{"compound": "Mg₄ZnSTeSe₃", "space_group": "P1", "method": "r2SCAN+rVV10", "alloy formation enthalpy from the P1 parent compounds Mg₄ZnSSe₄ and Mg₄ZnSTe₄ [meV/atom]": 15.42}
{"compound": "Sc₂CoGa", "space_group": "Fm3̄m", "method": "PBEsol+SOC", "remark": "not the ground state", "total magnetic moment per atom [Bohr magnetons per atom]": 0.04}
{"compound": "WAu", "space_group": "Pm-3m", "system": "(110) surface, 4.5 Å film", "method": "r²SCAN", "surface energy [J m⁻²]": 1.22}
{"compound": "Be2SSe", "space_group": "P-4m2", "system": "As substituting for S, 6.25% As", "method": "PBEsol", "total spin magnetic moment of the cell [μB]": 0.997, "highest spin magnetic moment among all atomic sites [μB]": 0.203}